formula; system; method; remark; result
a regular Ga-O bond near the interface of amorphous HfO2 on amorphous InGa3Zn2O8; 2.2 Å into the amorphous InGa3Zn2O8 from interface 1, total charge 0, reaction: Ga-O + NH3 → Ga-NH2 + H-O; r2SCAN meta-GGA; "one path at one site in one model; more than one step, with one saddle converged; not checked against measurements"; TS energy referenced to the separated reactants, neutral site and gas-phase NH3 1.34 eV
normal Hf-O bond near the interface of a-HfO2 on a-SiO2; 2.1 Å into the amorphous HfO2 from interface 1, total charge 0, reaction: among the atoms of Hf-O + NH3, a step that breaks Hf-O, Hf-O, Hf-O, Hf-O, Hf-O, Hf-O, Hf-O and N-H and forms Hf-O, Hf-N, Hf-O and O-H; r2SCAN+rVV10; "one path at one site in one model; a more direct path may be much lower; an end point may not be fully relaxed; more than one step, with one saddle converged; not checked against measurements"; TS energy referenced to the separated reactants, neutral site and gas-phase NH3 1.88 eV
a regular Si-Si bond near the interface of SiO2 on Si0.75Ge0.25(001) strained to Si; 1.6 Å into the Si0.75Ge0.25 from interface 1, total charge 0, reaction: Si-Si + NH3 → Si-NH2 + H-Si; r2SCAN meta-GGA; "one path at one site in one model; not checked against measurements"; "TS energy referenced to the separated reactants, neutral site and gas-phase NH3 2.73 eV; formation energy of the final state from the neutral site and gas-phase NH3 1.03 eV"
normal Ge-Ge bond near the interface between Ge(001) and GeO2; 1.1 Å into the Ge from interface 1, total charge 0, reaction: among the atoms of Ge-Ge + NH3, a step that breaks Ge-Ge, Ge-Ge, Ge-N and N-H and forms Ge-H, Ge-N and Ge-H; r2SCAN meta-GGA; "one path at one site in one model; a more direct path may be much lower; not checked against measurements"; TS energy referenced to the separated reactants, neutral site and gas-phase NH3 2.93 eV
a regular In-O bond near the interface of amorphous Al2O3 on amorphous InGaZnO4; 2.0 Å into the amorphous InGaZnO4 from interface 1, total charge 0, reaction: In-O + NH3 → In-NH2 + H-O; r2SCAN+rVV10; "one path at one site in one model; the bonds that change differ from those named; an end point may not be fully relaxed; more than one step, with one saddle converged; not checked against measurements"; TS energy referenced to the separated reactants, neutral site and gas-phase NH3 0.67 eV